DFT results

Calculations on AuAg2Cu2In7 in P2 with r2SCAN yield a minimum first-shell distance around Au of 2.823 Å and a distance from Au to its farthest first-shell neighbor of 3.645 Å.